[GW (G0W0@r2SCAN)] PdCaF4 (I4/mcm): theoretical E_gap (HOMO-LUMO) = 4.733 eV
[AM05] Co3Cu (R-3m), (11-20) surface, 6.1 Å film: workfunction = 4.18 eV
[r2SCAN] Pb3O4 (Pbam), P replacing O (P_O) (3-fold site), substituted fraction x = 1/16: cell length a = 7.184 Å, b-axis lattice constant = 10.02 Å, cell length c = 3.500 Å, mean dopant-site bond length (CN = 3) = 2.635 Å, volume change per atom = 5.572 %
[rev-vdW-DF2] InAg3Ca (100) surface (I4mm), 6.2 Å slab: workfunction = 3.60 eV
[SCAN] trirutile-type Bi2MgO6, Cr replacing Mg (Cr_Mg), substituted fraction x = 1/4 (remark: doubtful: the moment doesn't fit the electron count, so bands are partly filled on this k-mesh): net magnetic moment of the simulation cell (spin only) = 3.07 μ_B, maximum site-projected spin moment = 2.763 μ_B
[r2SCAN] Sn4Ga3MgSr2 (P-4m2), neutral Sr antisite on the Sn site (Sr_Sn) (site 2 of 3), supercell size: 30 atoms: average displacement of first-nearest-neighbor atoms away from the defect site = 0.249 Å, maximum atomic displacement in the host lattice = 0.292 Å
[HISS] Ir2ZnGa (P4/mmm), (110) surface, 8.5 Å film: workfunction = 4.99 eV
[HLE17] MoZnF6 (C2/m), two-dimensional structure, layer count 1: maximum site-projected spin moment = 1.795 μ_B
[r2SCAN] PbGe2Br6 (C2/m), two-dimensional structure, number of layers: 2: ionization potential (IP) = 6.77 eV
[r2SCAN] Bi2Pd2Sr (P-1), Mg replacing Bi (Mg_Bi) (5-fold site), substituted fraction x = 1/12: energy of substitution = 0.52 eV
[PBEsol] CuAl2-type In2Ag (100) surface, 6.8 Å slab: workfunction = 4.14 eV
[PET-MAD-S 1.6 (machine-learned potential)] Hf3P (010) surface (Cmcm), 10.2 Å slab: surface formation energy = 2.07 J/m2